Calculated properties

Compound	Space group	Functional	Remark	Result
LaRhZnGe2	No. 119	r2SCAN meta-GGA	-	imaginary dielectric function ε_2 (interband only) at 3 eV 9.8; imaginary dielectric function ε_2 (interband only) at 5 eV 12
YbZnF4	P21/c	r2SCAN meta-GGA	-	ΔE_f -3.29 eV per atom
RbK2PuI6	No. 146	r2SCAN+rVV10	-	volume per atom 48.4 Å³ per atom
MgAg2Al2	No. 12	r2SCAN meta-GGA	-	stiffness matrix element C11 164 GPa; stiffness matrix element C12 70.3 GPa; stiffness matrix element C13 43.7 GPa; stiffness matrix element C22 137 GPa; stiffness matrix element C23 69.1 GPa; stiffness matrix element C33 105 GPa
Ti4Nb2Mo	P-1	r2SCAN meta-GGA	-	mean atoms-in-molecules (AIM) charge on Ti 0.58 e; mean atoms-in-molecules (AIM) charge on Nb -0.55 e; mean atoms-in-molecules (AIM) charge on Mo -1.23 e
SmDyNBrCl2	No. 12	HSE06 hybrid DFT	4f levels left out	calculated E_g (direct) 3.83 eV
Ti3PtC	No. 167	r2SCAN meta-GGA	-	ħω_p 2.67 eV; v_F,rms 3.60 ×10⁵ m/s; product of resistivity and mean free path 25.2 ×10⁻¹⁶ Ω m²; smallest principal plasma frequency 2.39 eV; maximum plasma energy ħω_p 2.81 eV; ρλ product along the best axis 23.3 ×10⁻¹⁶ Ω m²
PtBr2	R-3m	r2SCAN+rVV10	-	volume per atom 27.0 Å³ per atom